Simulation summary

Calculations on an O atom (bonded to 2 In and 1 Ga at 1.84 to 2.20 Å) in melt-quenched amorphous InGaZnO₄ (quench rate 270 K/ps) (defect-free, melt-quenched sample 2) with r2SCAN with semicore states (remark: such values missed their lab check; a learned potential made the glass) yield a C_Q (e²qQ/h) of ¹⁷O of 5.34 MHz.

With LAK on r2SCAN geometries, we obtain for an O atom (bonded to 1 In, 1 Ga and 1 Zn; 3.43 Å from the defect) at interstitial H (charge -1; as a hydroxyl; nearest metals Zn at 2.6 Å, In at 2.7 Å, In at 2.8 Å, In at 3.0 Å and Ga at 3.2 Å) in non-crystalline In–Ga–Zn oxide with [In]:[Ga]:[Zn] = 2:2:1 (remark: such values missed their lab check; a learned potential made the glass; metals trap two of the electrons, and in HSE06 such forms are almost never as stable as charge +1; includes a lasting rearrangement of the glass) a C_Q (e²qQ/h) of ¹⁷O of 4.43 MHz.

With DFT-r2SCAN, we obtain for an O atom (bonded to 3 Ga at 1.86 to 2.00 Å) in amorphous Ga-Zn-O with Ga:Zn = 5:1 (defect-free, melt-quenched sample 2) (remark: such values missed their lab check; a learned potential made the glass) a C_Q (e²qQ/h) of ¹⁷O of 4.11 MHz and an asymmetry parameter η of the electric field gradient tensor of 0.57.

Calculations on an O atom (bonded to 1 Ga and 2 Zn; 3.27 Å from the defect) at an O vacancy holding one H (charge +1; as H on metal; the missing O was bonded to 2 Ga and 2 Zn; nearest metals Ga at 1.7 Å, Zn at 2.5 Å, Zn at 2.7 Å, Zn at 3.4 Å and Ga at 3.6 Å) in amorphous Ga-Zn-O with Ga:Zn = 1:2 with HSE06 on r2SCAN geometries (remark: such values missed their lab check; a learned potential made the glass; includes a lasting rearrangement of the glass) yield a C_Q (e²qQ/h) of ¹⁷O of 5.15 MHz.

Calculations on an O atom (bonded to 2 In and 2 Zn at 1.95 to 2.31 Å) in non-crystalline In–Ga–Zn oxide with [In]:[Ga]:[Zn] = 2:1:2 (defect-free, melt-quenched sample 4) with DFT-r2SCAN (remark: such values missed their lab check; a learned potential made the glass) yield a C_Q (e²qQ/h) of ¹⁷O of 3.41 MHz and an asymmetry parameter η of the electric field gradient tensor of 0.43.

Calculations on an O atom (bonded to 1 In and 3 Zn; 3.53 Å from the defect) at interstitial H (charge +1; as a hydroxyl; nearest metals Zn at 2.5 Å, Zn at 2.5 Å, In at 2.7 Å, In at 2.9 Å and Zn at 3.1 Å) in amorphous In-Zn-O with In:Zn = 1:2 with DFT-r2SCAN (remark: such values missed their lab check; a learned potential made the glass; includes a lasting rearrangement of the glass) yield a C_Q (e²qQ/h) of ¹⁷O of -3.31 MHz and an asymmetry parameter η of the electric field gradient tensor of 0.66.

Calculations on an O atom (bonded to 1 In and 3 Zn; 2.25 Å from the defect) at interstitial H (charge +1; as a hydroxyl; nearest metals Zn at 2.4 Å, Zn at 2.4 Å, Zn at 2.6 Å, Zn at 2.7 Å and Zn at 2.7 Å) in amorphous In-Zn oxide (In:Zn = 1:5) with LAK on r2SCAN geometries (remark: such values missed their lab check; a learned potential made the glass) yield a C_Q (e²qQ/h) of ¹⁷O of 2.75 MHz.

With HSE06 on r2SCAN geometries, we obtain for an O atom (bonded to 4 In; 3.77 Å from the defect) at an O vacancy (charge +2; the missing O was bonded to 3 In and 1 Zn; nearest metals Zn at 2.1 Å, In at 2.4 Å, In at 2.6 Å, In at 2.7 Å and Zn at 2.8 Å) in amorphous In-Zn oxide (In:Zn = 1:1) (remark: such values missed their lab check; a learned potential made the glass) a C_Q (e²qQ/h) of ¹⁷O of 2.10 MHz.